At the HSE06 level, ZnHgPbTe3 (I4mm) (at a pressure of 1 GPa) shows a DOS near E_F (about ±0.2 eV) of 0.376 states/eV per atom.